Computed values

compound	symmetry	case	theory	remark	calculated energy gap [eV]
LiBaBi	P63/mmc	(11-20) surface, 12.4 Å film	sX-LDA	-	0.4
Sr₈Ca intermetallic	I4/mmm, no. 139	-	HISS	-	0.0
Ge₆SiC(11-20)	R3m, no. 160	9.5 Å slab	PBEsol	-	0.0
Zr₃Fe₂Rh intermetallic	-	slab model of the (110) surface, ~9 Å thick ({110} of the parent cubic lattice), outermost Fe replaced by Ni	HSE06	-	0.0
titanium iron hydride TiFeH	Pmma, no. 51	-	HSE06	-	0.0
TiV₂Mo intermetallic	-	slab model of the (110) surface, t ≈ 9 Å, outermost Ti atoms replaced with Hf	HISS	-	0.0
RuIr₅ intermetallic	P4/mmm, no. 123	-	HSE06	-	0.0
LiMgBN₂(100)	I-4m2, no. 119	15.1 Å slab	HSE06	-	3.7
titanium ruthenium arsenide Ti₅Ru₆As	-	slab model of the (001) surface, thickness t ≈ 13 Å (ordered-cell indices)	HSE06	-	0.0
BaAg3In	I4mm	(100) surface, 10.0 Å film	r2SCAN	-	0.0
In3BiSe	P21/m	(010) surface, 8.9 Å film	HSE06	-	0.5
sodium lithium lanthanum phosphide NaLi₂LaP₂	P-3m1, no. 164	(11-20) surface, 10.7 Å slab	HISS	-	1.8
hafnium copper phosphide Hf₄CuP	P4/mcc, no. 124	-	r2SCAN	-	0.0
CaO2	Pna21	-	SCAN	-	4.3
Hf₄Cu₄Ge₂Si₂BiSb₃	Fmm2, no. 42	-	LDA	-	0.0
Mg₂Cd₂STe₃(010)	Cm, no. 8	6.7 Å slab	TASK	-	3.3
Lu₂Cu₂In intermetallic	P4/mbm, no. 127	(101) surface, 9.8 Å slab	HSE06	-	0.0
rubidium nickel hydride Rb₂NiH₄	-	slab model of the (100) surface, thickness t ≈ 9 Å (ordered-cell indices)	HSE12	-	3.2
CdSbSe₂I(110)	C2/m, no. 12	7.9 Å slab	rev-vdW-DF2	-	1.8
BaSnBi₂ intermetallic	-	slab model of the (001) surface, ca. 9 Å thick, in the ordered crystal's own setting, outermost Bi sites occupied by As	r2SCAN	-	0.0
Sr₄O₂TeSe	Amm2, no. 38	-	HSE06	-	2.4
Sr2Ru3O8	C2/m	(110) surface, 16.2 Å film	HSE06	-	1.6
Fe₂Pd₃Pt₃ intermetallic	Fmmm, no. 69	-	vdW-DF-cx	not the ground state	0.0
YScAuAg intermetallic	-	slab model of the (110) surface, ~10 Å thick	HSE06	-	0.0